1. Ni2AuSn [Fm-3m]: SevenNet-0 (machine-learned potential) atomic volume 15 Å3/atom
2. Pd6GeSi2 [P-62m], (10-10) surface, 5.7 Å film: r²SCAN WF 4.7 eV
3. nevskite (BiSe) [P-3m1], Pb substituting for Bi (site 3 of 3), 5.56% Pb: LDA computed electronic gap between occupied and empty levels 0.000 eV
4. As2S3, sheet: revTPSS ionization energy 5.8 eV
5. Cu3Al(100) surface [Pmmn], 8.5 Å thin film: PBEsol+D3(BJ) (remark: doubtful: it includes the strain energy of another functional's geometry) surface energy 2.5 J/m2
6. YMn2GeC [Cmcm], (100) surface, 7.4 Å film: PBEsol (remark: doubtful) maximum atom-resolved spin moment 1.983 Bohr magnetons
7. CsKMnH6 [F-43m], manganese-site chromium, on 1 of 4 sublattice sites: r²SCAN total magnetization of the cell 11 Bohr magnetons, maximum atom-resolved spin moment 3.149 Bohr magnetons
8. MgSiO3(100) surface [C2/m], 18.5 Å thin film: SevenNet-l3i5 (machine-learned potential) surface energy 0.1 J/m2
9. ScZnAlO4 [R3m], neutral oxygen vacancy defect (next to 1 Al and 3 Sc), (0001) biaxial strain ε = -3% (indexed on the ordered crystal's axes), 28 atoms per cell, elemental reference states: r2SCAN+D3(BJ)-ATM E_form 7.3 eV
10. TaMoN2 [P-3m1], neutral carbon in an interstitial position, supercell size: 32 atoms, reference: pure elements: r²SCAN (remark: doubtful: it includes the strain energy of another functional's geometry) E_form 3.4 eV
11. Ru2Rh3CoAl6 [Pmmm], Fe substituting for Rh (8-fold site), 16.7% Fe: LDA DOS within ~0.4 eV of E_F 0.438 states/eV per atom, spin polarisation in the vicinity of the Fermi level -29.27 %, total magnetization of the cell 1.711 Bohr magnetons, maximum atom-resolved spin moment 1.537 Bohr magnetons
12. TiO2(B), (100) slab, 11.6 Å thin film: r²SCAN (remark: doubtful: the cell's symmetry or starting geometry may have kept it from a lower structure) computed band-gap energy 2.1 eV [measured: TiO2 (TiO2 (B), C2/m): band gap 3.0 eV (n-type)]
13. B2 ScCu [Pm-3m], (110) surface, 4.6 Å film: revPBE (remark: doubtful: it includes the strain energy of another functional's geometry) surface energy 1.2 J/m2
14. ordered LiMg0.25Hg0.75 [Im-3m]: r²SCAN atomic volume 18 Å3/atom
15. ThCr2Si2-type BaRu2As2 [I4/mmm], (101) surface, 7.8 Å film: PBEsol surface energy 1.4 J/m2
16. Ga5As2Sb3 [R3m], Ge substituting for Ga (site 4 of 5), 6.67% Ge: PBEsol DOS within ~0.4 eV of E_F 0.175 states/eV per atom
17. Ca3Ag3Sb2As [P-62m]: PET-OMAD-S+D3(BJ) (machine-learned potential) elastic stiffness constant C44 46.02 GPa, highest Γ-point phonon frequency of the simulation cell 239.1 1/cm
18. ordered Ga0.5Al0.5P0.25As0.75 [P3m1], neutral arsenic vacancy defect (next to 1 Al and 3 Ga), supercell size: 32 atoms, reference: pure elements: MACE-MPA-0 (machine-learned potential) E_form 3.0 eV
19. La2CrO6 [I-42m]: PBEsol lattice parameter a 4.243 Å, c 15.48 Å, mass per unit volume 5.073 g/cm^3, average nearest-neighbour interatomic distance 1.981 Å, average distance between Cr and its 4 nearest neighbours 1.641 Å
20. LaPt2GeSi [Pmm2]: PET-OMat-S (machine-learned potential) E_form -1.0 eV per atom
21. AlGaN2 [P3m1], (11-20) surface, 4.7 Å film: PBEsol computed band-gap energy 1.6 eV
22. Ru3Co(001) surface [C2/m], 4.6 Å thin film: r²SCAN WF 4.9 eV
23. AlAs, (110) film, about 10 Å thick, with Sb for the outermost As: PBE0@PBE EA 4.0 eV
24. SnGeSi [C2/m], (100) surface, 6.2 Å film, hydrogen-capped: PET-OMAD-S (machine-learned potential) excess energy per unit surface area vs. the bulk and free H2 molecules 0.417 J/m2